Computed values

initially clean Ir(111) after adsorption of 7.9 S atoms per nm², lateral cell area of 0.76 nm² / r²SCAN+rVV10 (remark: from a provisional projection) / initial-state average ICOHP of the back bonds to Ir left unbroken, for surface Ir that gains 1 added S neighbours -1.53 eV / post-modification mean ICOHP of surviving Ir-Ir back bonds at surface Ir bonded to 1 added S -1.42 eV